When the recoil ejection of SiF3 from the surface of Si(110) surface capped with one H per outermost atom and then modified by adding HF at an areal density of 2.4 nm⁻² (T = 0 K, supercell area 1.25 nm², outward normal recoil of the whole SiF3 species, with its Si atom 0.95 Å deeper than the topmost atom and 1 Si–Si bond to the surface) is calculated with r2SCAN molecular dynamics (remark: this method missed its lab check on differences between elements' cohesive energies; the threshold for a recoil of one of its atoms alone could be quite different), the minimum recoil energy for ejection is 5.17 eV and the ratio of the recoil energy threshold to the removal energy with atoms held fixed is 1.67. We ran r2SCAN molecular dynamics on the recoil ejection of MgF4 from the surface of initially bare MgO(100), then modified (O replaced by 2 F: 11.4 per nm²) (kick along the outward normal to the group MgF4 as a whole with ligands that it shared with its neighbours, which has 1 Mg-F and 7 F-Mg bonds to the surface and whose Mg lies 0.45 Å below the highest atom, 1.41 nm² cell at 0 K) (remark: not checked against measurements; the fragment may still share charge with the slab where its flight was stopped; the threshold for a recoil of one of its atoms alone could be quite different) and found that its minimum recoil energy for ejection is 23.2 eV and its ratio of the recoil energy threshold to the removal energy with atoms held fixed is 1.25.